| Formula | Space group | Method | Surface energy [J m⁻²] |
|---|---|---|---|
| Y2Sc2Te3Se2S2(101) | P2/m | r²SCAN | 0.33 |